Q: What does hybrid DFT (HSE06) give for a Ge dangling bond (backed by three Si) with added OH near the interface of SiO2 on relaxed Si0.75Ge0.25(001) (0.6 Å into the Si0.75Ge0.25 from interface 2) (remark: one site in one model; the site was built around H, so may be tight; a lower structure may be missing; not checked against measurements)?
A: The free-radical OH binding energy (positive for binding), total charge 0 unchanged is 3.63 eV, the E_b (positive = bound) vs. free OH radical, E_F = E_VBM of Si0.75Ge0.25 is 3.63 eV, the binding energy (positive if bound) relative to a free OH radical, Fermi level at mid-gap of Si0.75Ge0.25 is 3.45 eV and the E_b(OH) relative to the isolated OH radical, E_b > 0 if bound, E_F = E_C of Si0.75Ge0.25 is 2.94 eV.